Calculated properties

Q: What does r2SCAN give for CoGe$_{2}$Mg in Cmcm?
A: The shear modulus is 60.8 GPa, the Young's modulus is 153 GPa, the Poisson ratio is 0.26, the density is 6.30 g/cm³, the hydrostatic bulk modulus is 105 GPa and the universal anisotropy index is 0.50.